Computed values

W3BC3 (No. 44) by BEEF-vdW -> volume 10 Å^3/atom
Sn3Zn2Pb3S8 (No. 8), constrained to the Pb3Cd2Sn3S8 lattice by PBEsol -> average nearest-neighbor distance 2.584 Å, average nearest-neighbor distance at the 6-coordinate Zn site 2.786 Å
V2ZnO4 (No. 160), AFM, alternating (11-20) planes by r2SCAN -> calculated bandgap energy 0.0 eV
ordered RbTa0.5Nb0.5O3 (No. 44), constrained to the K2TaNbO6 lattice by mBEEF -> calculated minimum direct band gap 2.530 eV
rocksalt CrC by r2SCAN -> density of electronic states g(E) within roughly 0.2 eV on either side of the Fermi level 0.464 states/eV per atom, mean carrier speed at the Fermi energy 2.606 10⁵ m/s, spin polarization near the Fermi level 75.24 %, max. atomic spin moment m_s 2.201 μ_B
CuW4Nb2Ta (No. 166) by MACE-MPA-0 (machine-learned potential) -> volume 16 Å^3/atom
Co8Mn4VTa3 (No. 221), biaxially strained by +1.5% in the (111) plane, cell otherwise fixed by PBEsol -> density of electronic states g(E) within roughly 0.4 eV on either side of the Fermi level 0.752 states/eV per atom, spin polarization near the Fermi level 28.03 %, max. atomic spin moment m_s 3.282 μ_B, strain energy 8.581 meV per atom, avg. in-plane stress (+ = tension) 7.174 GPa
Cd3Be2SSe4 (No. 119), constrained to the Be2Zn3SSe4 lattice by PBEsol -> average nearest-neighbor distance 2.307 Å, average nearest-neighbor distance at the 4-coordinate Cd site 2.484 Å